DFT results

formula, symmetry, case, method, remark, isotropic hyperfine interaction with the ²⁹Si nucleus [MHz], b(²⁹Si) (A∥ = a + 2b) [MHz]
diamond cubic silicon, -, "interstitial vanadium adjacent to a substitutional Au dopant, charge -1, spin 3/2, about C3v symmetry, nucleus: Si with 3 Si at 2.34 to 2.35 Å, 1 Au at 2.46 Å and 1 V at 2.72 Å, 2.72 Å from the atom with the most spin, mean of 3 alike", r2SCAN on HSE06 geometries, sensitive to the k-mesh; the isotropic part lacks core polarization, 22.3, 2.23
4H-silicon carbide, P6_3mc, "O_C–Ga_Si, 4H polytype, charge 0, spin 1/2, on the hexagonal site of Si and the quasi-cubic site of C, about C1 symmetry, nucleus: Si with 3 C at 1.85 Å, with the most spin", PBEsol on HSE06 geometries, the isotropic part lacks core polarization, -151, -44.5